{"formula": "Hf₄Ir₂Pd₂Sn₂SbAs (20-1)", "sg": "C2", "xc": "r²SCAN", "remark": "may be polar", "surface energy [J/m2]": 1.86}
{"formula": "CaHf(BO3)2", "sg": "R-3", "case": "(01-12) surface", "xc": "r²SCAN", "surface energy [J/m2]": 0.81}
{"formula": "BaCuSi", "sg": "P213", "case": "(100) surface", "xc": "r²SCAN", "surface energy [J/m2]": 0.77}
{"formula": "W3Os2SiC", "sg": "Fd-3m", "case": "(100) surface", "xc": "GGA-PBEsol", "surface energy [J/m2]": 3.01}
{"formula": "RaCaTi₂O₆ (100)", "sg": "Pm-3m", "xc": "r2SCAN+rVV10", "surface energy [J/m2]": 1.16}
{"formula": "MgTiS₂ (10-14)", "sg": "P6₃/mmc", "xc": "r²SCAN", "surface energy [J/m2]": 0.95}
{"formula": "CsAgTe", "sg": "Pmma", "case": "(001) surface", "xc": "r²SCAN", "surface energy [J/m2]": 0.09}
{"formula": "tau-manganese aluminum (101)", "sg": "P4/mmm", "xc": "r²SCAN", "surface energy [J/m2]": 1.61}